formula	space group	theory	remark	formation energy [eV per atom]
Zr4FeCu3	Pmmm	r2SCAN	doubtful: it includes the strain energy of another functional's geometry	-0.10
monoclinic Ti₃Ni₂AgAl₁₅	No. 8	HSE06	-	-0.17
Ti2TaCr	P4/mmm	MACE-MPA-0 (machine-learned potential)	-	0.06
tetragonal Sr₂Cu₂CoO₂S₂	No. 139	r2SCAN	doubtful: it includes the strain energy of another functional's geometry	-1.54
La2W2C3	C2/m	PET-OMat-S (machine-learned potential)	-	-0.23
tetragonal LaPd₆Pb	No. 123	PBEsol	-	-0.52
monoclinic Fe₅Ni₆Ga	No. 12	r2SCAN	-	-0.14
NaAgTe	Cmme	PBEsol+D3(BJ)	doubtful: it includes the strain energy of another functional's geometry	-0.26
monoclinic SrLaAgZn	No. 8	HSE06	doubtful: it includes the strain energy of another functional's geometry	-0.22
Y4SiPTe2	Imma	r2SCAN	-	-1.51
hexagonal CaSn₂Bi₂	No. 194	LDA	-	-0.20
cubic Ag₃NO₄	No. 215	AM05	-	0.04
orthorhombic RhCu₂Al₄	No. 65	MS2	doubtful: it includes the strain energy of another functional's geometry	-0.49
orthorhombic ordered NiGe₀.₅Si₀.₅	No. 26	r2SCAN	-	-0.36
orthorhombic Pd₅Al	No. 59	r2SCAN	-	-0.44
FeV2S6	C2/m	MS-PBEl	doubtful: it includes the strain energy of another functional's geometry	-0.62
La2PdMgSb2O2	P-4m2	MACE-MPA-0 (machine-learned potential)	-	-1.95
orthorhombic HgGeSe	No. 31	r2SCAN	doubtful: it relaxed to a cell whose proportions differ from the given one's by over 8%	-0.10
trigonal WTeO₆	No. 143	LDA	doubtful: it includes the strain energy of another functional's geometry	-1.77
Ti5Pt4NiGe5	R3m	r2SCAN	-	-0.92
tetragonal BiScOS₂	No. 129	r2SCAN	-	-1.58
tetragonal InGaAlP₃	No. 107	vdW-DF-cx	doubtful: it includes the strain energy of another functional's geometry	-0.13
tetragonal Pb₂HgSTe₂	No. 139	SevenNet-0 (machine-learned potential)	-	-0.29
rhombohedral Mg₂Hg₂S₃Se	No. 160	PET-OMAD-S (machine-learned potential)	-	-0.76